Calculations on the aqueous cleavage of the Si-O bond of Si(CH3)2-O in the ring Si(CH3)2O(SiH2O)2 (a cluster model of a low-k organosilicate) by HF (3 further explicit waters, etchant at 1 mol/L, associative path) with ωB97M-V/C-PCM//B3LYP-D4 (remark: this method missed its lab check; the change with temperature is unreliable) yield a log10 of the Eyring rate per bond in s⁻¹ (80 °C, 1 mol/L of etchant) of -3.9. With r2SCAN-D4/SMD//B3LYP-D4, we obtain for the aqueous cleavage of the Al-O bond of Al(OH)2(H2O)-OSi(OH)3 (a cluster model of a silicate of Al) by water (helped by NH3) (3 further explicit waters, etchant at 1 mol/L, hydrolysis) (remark: this method missed its lab check; the change with temperature is unreliable; the metal has fewer neighbors than in many solids, so may react far more easily than its film; the metal may hold too few waters; ωB97M-V's barriers on metals are below measured ones; forms with a further bridge, which can be much lower, were left out) a log10 of the Eyring rate per bond in s⁻¹ (80 °C, 1 mol/L of etchant) of 1.4. Calculations on Ge–H bond rupture by F⁻(aq) in the Ge model cluster Ge(GeH3)2F–H (associative pathway, 3 additional explicit waters, etchant concentration 1 mol/L) with LC-ωPBE-D3(BJ)/SMD//B3LYP-D4 (remark: this method missed its lab check; the change with temperature is unreliable; ωB97M-V's barriers for Ge and SiGe are far above those from measured etch rates) yield a log10 of the Eyring rate per bond in s⁻¹ (80 °C, 1 mol/L of etchant) of -13.5. With ωB97M-V/C-PCM//B3LYP-D4, we obtain for HF-mediated Si–N bond cleavage in the Si(NHSiH3)2(OH)-NHSiH3 cluster model of SiN_x in water (associative pathway, 3 additional explicit waters, etchant concentration 1 mol/L) (remark: this method missed its lab check; the change with temperature is unreliable; ωB97M-V's Si-N barriers are far below those from measured etch rates) a log10 of the Eyring rate per bond in s⁻¹ (80 °C, 1 mol/L of etchant) of 3.2. With r2SCAN-D4/SMD//B3LYP-D4, we obtain for aqueous Si-N acid hydrolysis of Si(OH)3-NHSiF3 (SiN cluster model) with H3O⁺ (associative pathway, 3 additional explicit waters, etchant concentration 1 mol/L) (remark: this method missed its lab check; the change with temperature is unreliable; probably too high, as the hydronium must stay beside the bond; ωB97M-V's Si-N barriers are far below those from measured etch rates) a log10 of the Eyring rate per bond in s⁻¹ (80 °C, 1 mol/L of etchant) of -0.2 and a log10 of the Eyring rate per bond in s⁻¹ (160 °C, 1 mol/L of etchant) of 0.5. With ωB97M-V/C-PCM//B3LYP-D4, we obtain for the aqueous oxidation of the Si-Si bond of Si(OH)3-SiH2BH3⁻ (a cluster model of boron-doped silicon) by peracetic acid (oxidation in a single elementary step, 1 molar etchant, 3 more waters included explicitly) (remark: this method missed its lab check; the change with temperature is unreliable) a log10 of the Eyring rate per bond in s⁻¹ (80 °C, 1 mol/L of etchant) of -3.1. With LC-ωPBE-D3(BJ)/SMD//B3LYP-D4, we obtain for the aqueous cleavage of the B-O bond of B(OH)2-OPO(OH)2 (a cluster model of borophosphosilicate glass) by HF2⁻ (3 further explicit waters, etchant at 1 mol/L, associative path) (remark: this method missed its lab check; the change with temperature is unreliable) a log10 of the Eyring rate per bond in s⁻¹ (80 °C, 1 mol/L of etchant) of 7.5. With PBE0-D3(BJ)/SMD//B3LYP-D4, we obtain for the aqueous cleavage of the Ge-H bond of GeH(GeH3)2-H (a cluster model of germanium) by HF with HCl (3 further explicit waters, etchant at 1 mol/L, its parts already together, direct path with no adduct) (remark: this method missed its lab check; the change with temperature is unreliable; ωB97M-V's barriers for Ge and SiGe are far above those from measured etch rates) a log10 of the Eyring rate per bond in s⁻¹ (80 °C, 1 mol/L of preassociated etchant) of -5.9. Calculations on the SiF3-Si(SiH3)3 + HO2⁻ reaction in water (Si–Si bond oxidation, silicon cluster model) (multistep oxidation in 1 M etchant with 3 extra explicit solvent waters) with PBE0-D3(BJ)/SMD//B3LYP-D4 (remark: this method missed its lab check; the change with temperature is unreliable) yield a log10 of the Eyring rate per bond in s⁻¹ (80 °C, 1 mol/L of etchant) of 7.6. With LC-ωPBE-D3(BJ)/SMD//B3LYP-D4, we obtain for aqueous Ge-O scission with HCl as the etching species (GeCl(OH)2-OGeH3 cluster for GeO2) (associative reaction path, 1 M etchant as a preformed complex, 3 added explicit waters) (remark: this method missed its lab check; the change with temperature is unreliable) a log10 of the Eyring rate per bond in s⁻¹ (80 °C, 1 mol/L of preassociated etchant) of 5.7. With r2SCAN-D4/SMD//B3LYP-D4, we obtain for the aqueous cleavage of the Ga-As bond of Ga(OH)2(H2O)-AsH2 (a cluster model of GaAs) by water (1 further explicit water, in pure water, hydrolysis) (remark: this method missed its lab check; the change with temperature is unreliable; the metal has fewer neighbors than in many solids, so may react far more easily than its film; the metal may hold too few waters; ωB97M-V's barriers on metals are below measured ones) a log10 of the Eyring rate per bond in s⁻¹ (80 °C, in pure water) of 2.7 and a log10 of the Eyring rate per bond in s⁻¹ (160 °C, in pure water) of 3.2. Calculations on the aqueous-phase reaction of HF with SiH2(OH)-Si(SiH3)3 (Si cluster model) that breaks the Si-Si bond (associative pathway, 3 additional explicit waters, etchant concentration 1 mol/L) with ωB97M-V/C-PCM//B3LYP-D4 (remark: this method missed its lab check; the change with temperature is unreliable) yield a log10 of the Eyring rate per bond in s⁻¹ (80 °C, 1 mol/L of etchant) of 1.6. With DLPNO-CCSD(T)/CBS//B3LYP-D4 plus ωB97M-V/SMD solvation, we obtain for the cleavage of the Si–O bond by aqueous OH⁻ in the Si(OH)F2-OSiH3 cluster model of SiO2 (associative pathway, 3 additional explicit waters, etchant concentration 1 mol/L) (remark: this method missed its lab check; the change with temperature is unreliable) a log10 of the Eyring rate per bond in s⁻¹ (80 °C, 1 mol/L of etchant) of 3.1. With ωB97M-V/C-PCM//B3LYP-D4, we obtain for the Si–H bond-breaking reaction of the model silicon cluster SiH(SiH3)2-H with water in the aqueous phase (3 additional explicit water molecules, pure water, associative mechanism) (remark: this method missed its lab check; the change with temperature is unreliable) a log10 of the Eyring rate per bond in s⁻¹ (80 °C, in pure water) of -8.8 and a log10 of the Eyring rate per bond in s⁻¹ (160 °C, in pure water) of -6.4. Calculations on the aqueous cleavage of the B-O bond of B(OH)2-OSi(OH)3 (a cluster model of borosilicate glass) by water (helped by H2PO4⁻) (3 further explicit waters, etchant at 1 mol/L, associative path) with LC-ωPBE-D3(BJ)/SMD//B3LYP-D4 (remark: this method missed its lab check; the change with temperature is unreliable) yield a log10 of the Eyring rate per bond in s⁻¹ (80 °C, 1 mol/L of etchant) of 7.2 and a log10 of the Eyring rate per bond in s⁻¹ (160 °C, 1 mol/L of etchant) of 6.2. Calculations on Si-H oxidation of Si(OH)3-H by HO2⁻(aq) (multistep oxidation in 1 M etchant with 3 extra explicit solvent waters) with LC-ωPBE-D3(BJ)/SMD//B3LYP-D4 (remark: this method missed its lab check; the change with temperature is unreliable) yield a log10 of the Eyring rate per bond in s⁻¹ (80 °C, 1 mol/L of etchant) of -0.3. Calculations on aqueous-phase Si–O bond scission in the SiO2 cluster model Si(OH)3-OSiH3 by HO2⁻ without O–O cleavage in the anion (associative pathway, 3 additional explicit waters, etchant concentration 1 mol/L) with LC-ωPBE-D3(BJ)/SMD//B3LYP-D4 (remark: this method missed its lab check; the change with temperature is unreliable) yield a log10 of the Eyring rate per bond in s⁻¹ (80 °C, 1 mol/L of etchant) of 2.0. With PBE0-D3(BJ)/SMD//B3LYP-D4, we obtain for the aqueous cleavage of the Si-H bond of SiH(SiH3)2-H (a cluster model of silicon) by HF (3 further explicit waters, etchant at 1 mol/L, associative path) (remark: this method missed its lab check; the change with temperature is unreliable) a log10 of the Eyring rate per bond in s⁻¹ (80 °C, 1 mol/L of etchant) of -0.9. Calculations on the aqueous cleavage of the Ge-Si bond of GeH(GeH3)2-SiH3 (a cluster model of SiGe) by HF (3 further explicit waters, etchant at 1 mol/L, direct path with no adduct) with ωB97M-V/C-PCM//B3LYP-D4 (remark: this method missed its lab check; the change with temperature is unreliable; ωB97M-V's barriers for Ge and SiGe are far above those from measured etch rates) yield a log10 of the Eyring rate per bond in s⁻¹ (80 °C, 1 mol/L of etchant) of -21.6. With r2SCAN-D4/SMD//B3LYP-D4, we obtain for the aqueous etch step in which acetic acid breaks the In-As bond of the InAs model cluster In(OH)2(H2O)-AsH2 (with 3 extra explicit water molecules and 1 M etchant, route where the new group first attaches to the metal) (remark: this method missed its lab check; the change with temperature is unreliable; the metal has fewer neighbors than in many solids, so may react far more easily than its film; the metal may hold too few waters; ωB97M-V's barriers on metals are below measured ones) a log10 of the Eyring rate per bond in s⁻¹ (80 °C, 1 mol/L of etchant) of 0.0. Calculations on H3PO4 attack on Si(OH)3-OB(OH)3⁻, a cluster representing borosilicate glass, with Si–O bond breaking in aqueous medium (associative pathway, 3 additional explicit waters, etchant concentration 1 mol/L) with LC-ωPBE-D3(BJ)/SMD//B3LYP-D4 (remark: this method missed its lab check; the change with temperature is unreliable) yield a log10 of the Eyring rate per bond in s⁻¹ (80 °C, 1 mol/L of etchant) of 4.1 and a log10 of the Eyring rate per bond in s⁻¹ (160 °C, 1 mol/L of etchant) of 3.5. Calculations on aqueous Si-O scission with HF as the etching species (Si(OSiH3)2(OCH3)-OSiH3 cluster for SiO2) (associative pathway, 3 additional explicit waters, etchant concentration 1 mol/L) with r2SCAN-D4/SMD//B3LYP-D4 (remark: this method missed its lab check; the change with temperature is unreliable) yield a log10 of the Eyring rate per bond in s⁻¹ (80 °C, 1 mol/L of etchant) of 2.5. With PBE0-D3(BJ)/SMD//B3LYP-D4, we obtain for aqueous-phase scission of the tin–oxygen bond in Sn(OH)3-OSn(OH)3 (a molecular model for SnO2) by the F⁻ ion (with 4 extra explicit water molecules and 1 M etchant, route where the new group first attaches to the metal) (remark: this method missed its lab check; the change with temperature is unreliable; the metal has fewer neighbors than in many solids, so may react far more easily than its film; the metal may hold too few waters; ωB97M-V's barriers on metals are below measured ones; forms with a further bridge, which can be much lower, were left out) a log10 of the Eyring rate per bond in s⁻¹ (80 °C, 1 mol/L of etchant) of 5.6. With PBE0-D3(BJ)/SMD//B3LYP-D4, we obtain for the Ga–O bond-breaking reaction between the Ga silicate model cluster [Ga(OH)3-OSi(OH)3]⁻ and HF2⁻ in aqueous medium (with 3 extra explicit water molecules and 1 M etchant, route where the new group first attaches to the metal) (remark: this method missed its lab check; the change with temperature is unreliable; continuum solvation is poor at so high a charge; the metal has fewer neighbors than in many solids, so may react far more easily than its film; the metal may hold too few waters; ωB97M-V's barriers on metals are below measured ones; forms with a further bridge, which can be much lower, were left out) a log10 of the Eyring rate per bond in s⁻¹ (80 °C, 1 mol/L of etchant) of 5.9.